Computed values

Calculations on AlB₃Nb₂ (space group P6/mmm, No. 191) with LDA yield a mean atomic volume of 10.6 Å³/atom.
Calculations on Au₄BaMg₂ (space group I4/mmm, No. 139) with r²SCAN yield an enthalpy of formation of -0.63 eV per atom.